Simulation summary

orthorhombic SrMg2MoN4 (space group #31) by r2SCAN meta-GGA → enthalpy of formation -1.02 eV/atom
Li5MnN4 (space group Pmmn) by r2SCAN meta-GGA → Mn–N nearest-neighbor distance 1.69 angstrom, Li–N nearest-neighbor distance 2.03 angstrom
WO2F2 (space group Cc) by r²SCAN+rVV10 → m_h* (DOS) 5.3 m0, VB effective density of states at 300 K 3.1e+20 cm^-3, energy spacing of the two uppermost valence bands 0.89 eV
tetragonal Y2ZrIr4Ge3 (space group #115) by r2SCAN meta-GGA → compression modulus 167 GPa
Hf5Rh2In4 (space group Pbam) by r2SCAN meta-GGA (remark: metallic, and in good metals electrons carry most of the heat) → Pugh's ratio B/G 1.98, longitudinal speed of sound 4.23 km/s, transverse sound velocity 2.32 km/s, average speed of sound 2.59 km/s, θ_Debye 284 K, amorphous limit of the lattice thermal conductivity 0.67 W/mK
rhombohedral CaLaSbTe (space group #160) by r²SCAN+rVV10 → absolute value of eQV_zz/h at the lanthanum nucleus 6.07 MHz, highest ν_NQR(La) 1.30 MHz, main component V_zz of the EFG tensor at Sb 2.57 ×10²¹ V/m², η_Q(Sb) 0.00, absolute value of eQV_zz/h at the antimony nucleus 33.8 MHz, highest ν_NQR(Sb) 10.1 MHz
CaAlSi (space group P63/mmc) by r2SCAN meta-GGA → average Bader volume of Ca 14.5 Å³, average Bader volume of Al 13.7 Å³, average Bader volume of Si 38.0 Å³
monoclinic Ag5Si2Te7 (space group #5) by r²SCAN+rVV10 → intraband plasma frequency 1.45 eV, root-mean-square Fermi velocity 2.31 ×10⁵ m/s, λ × ρ_0 59.5 ×10⁻¹⁶ Ω m², ω_p,min 1.07 eV, largest principal value of ω_p 1.64 eV, best-axis ρλ 43.5 ×10⁻¹⁶ Ω m²
UGeS (space group P4/nmm) by r2SCAN meta-GGA → U 6d partial density of states at the Fermi level per eV per U atom 0.17, U 5f partial density of states at the Fermi level per eV per U atom 2.21, Ge 4s partial density of states at the Fermi level per eV per Ge atom 0.038, Ge 4p partial density of states at the Fermi level per eV per Ge atom 0.20, S 3p partial density of states at the Fermi level per eV per S atom 0.076
monoclinic CsCoCrF6 (space group #12) by r²SCAN+U → Cr–F nearest-neighbor distance 1.90 angstrom, Co–F nearest-neighbor distance 2.00 angstrom, Cs–F nearest-neighbor distance 3.07 angstrom
trigonal SrAu2Zn2In (space group #164) by r2SCAN meta-GGA → calculated VBM–CBM gap 0.00 eV
monoclinic KTl2NpCl8 (space group #10) by r²SCAN+rVV10 → density of states at the Fermi energy including spin-orbit interaction 0.10 per eV per atom
CaPd2Zn9 (space group I41/amd) by r2SCAN meta-GGA → Im ε_inter at ħω = 3 eV 11, Im ε_inter at ħω = 5 eV 4.4
rhombohedral Hf2Mn3Ni (space group #166) by r2SCAN meta-GGA → Hf 5d partial density of states at the Fermi level per eV per Hf atom 0.63, Mn 3d partial density of states at the Fermi level per eV per Mn atom 0.50, Ni 3d partial density of states at the Fermi level per eV per Ni atom 0.34
tetragonal Sc2MgIr4Ga (space group #123) by r2SCAN meta-GGA → volume per atom 15.3 A^3/atom
monoclinic KTl2CeCl6 (space group #14) by r²SCAN+U → total magnetic moment per atom 0.10 μB per atom
monoclinic TiTa5C6 (space group #12) by r2SCAN meta-GGA → Im ε_inter at ħω = 0.5 eV 24, Im ε_inter at ħω = 0.75 eV 11, Im ε_inter at ħω = 1 eV 11, Im ε_inter at ħω = 1.25 eV 9.0, Im ε_inter at ħω = 1.5 eV 8.4, Im ε_inter at ħω = 2 eV 7.7
monoclinic Ni3Rh2Pt4 (space group #12) by r2SCAN meta-GGA → shear modulus of elasticity 98.1 GPa, modulus of elasticity 258 GPa, Poisson ratio 0.32, ρ 15.7 g cm⁻³, bulk modulus 237 GPa, universal anisotropy 0.56
trigonal KCoSbF6 (space group #143) by r²SCAN+U → size of the spin moment per cobalt atom with spin-orbit interaction included 2.61 μ_B, total spin magnetic moment with spin-orbit coupling 3.00 μB per formula unit
rhombohedral Cs3Pm3PaS8 (space group #166) by r²SCAN+rVV10 shifted to the HSE06 gap → real part of the refractive index at 589 nm with the electric field perpendicular to c 2.23, refractive index n_c at 589 nm 2.05
rhombohedral Ca2Au6Al3 (space group #167) by r2SCAN meta-GGA → volume per atom 19.7 A^3/atom
orthorhombic Zr3SiC (space group #63) by r2SCAN meta-GGA → mean imaginary part of the interband dielectric function from 800 to 2500 nm 20
monoclinic AgIBr4 (space group #15) by r²SCAN+rVV10 → hole effective mass m_h* at 6° from the (001) normal 4.7 m0, m_h at 6° to [100] 5.3 m0, b-axis hole effective mass 7.6 m0
cubic WN2 (tungsten dinitride) (space group #227) by r2SCAN meta-GGA → shear modulus of elasticity 28.2 GPa, modulus of elasticity 78.9 GPa, Poisson ratio 0.40, ρ 4.58 g cm⁻³, bulk modulus 131 GPa, universal anisotropy 0.24; vs expt.: WN2 (phase not stated): density = 7.7 g/cm³ (298 K)
orthorhombic La2Ni9Al (space group #65) by r2SCAN meta-GGA → density of states at the Fermi energy 0.70 per eV per atom
monoclinic Ba(O2)2 (barium superoxide) (space group #14) by r²SCAN shifted to the HSE06 gap → refractive index at 589 nm for light polarized at 43° to a 1.76, n_b(589 nm) 1.91, n (λ = 589 nm, E at 28° to c) 2.09
triclinic C14H16Cl2PtS2 (space group #2) by r²SCAN+SOC → spin splitting of the valence band 0.00 meV, valence-band linear Rashba/Dresselhaus spin-splitting coefficient 0.00 eV Å, spin-orbit-induced spin splitting in the conduction band 0.00 meV, conduction band spin splitting parameter α_c 0.00 eV Å
tetragonal CuAl3P2Se2 (space group #115) by GW (G₀W₀@r²SCAN) → Z_VBM 0.73, quasiparticle weight at the conduction band minimum 0.79
monoclinic K2IrBr2F4 (space group #12) by r²SCAN shifted to the HSE06 gap → calculated offset of the absorption onset above the band gap 0.15 eV, direct optical absorption onset E_onset at 10 μm⁻¹ 5.03 eV, direct-transition absorption coefficient α(589 nm) 0.69 per μm, ideal solar cell efficiency η (thickness L = 0.5 μm, direct absorption) 6.8 %
cubic ScNiAuZn (space group #216) by r2SCAN meta-GGA → calculated E_gap with SO coupling 0.00 eV
monoclinic La2Ti2O7 (lanthanum dititanate) (space group #12) by r2SCAN meta-GGA → average Bader volume of La 20.1 Å³, average Bader volume of Ti 8.3 Å³, average Bader volume of O 17.8 Å³
orthorhombic SrPtO3 (space group #63) by GW (G₀W₀@r²SCAN) → calculated VBM–CBM gap 2.75 eV